| compound | symmetry | theory | calculated E_gap [eV] |
|---|---|---|---|
| BaSr2TiMoO8 | R3m | PBEsol | 2.88 |